Simulation summary

r²SCAN+rVV10 gives the 7-cation-layer unsupported (100) slab of anatase TiO2 (space group I41/amd) (clean surface) (remark: not checked against measurements) a cation layer 1 effective coordination number (layers numbered from the surface, mean of top and bottom) of 4.5, a cation layer 2 effective coordination number (layers numbered from the surface, mean of top and bottom) of 5.7, a cation layer 3 effective coordination number (layers numbered from the surface, mean of top and bottom) of 5.9 and a cation layer 4 effective coordination number (layers numbered from the surface, mean of top and bottom) of 6.0.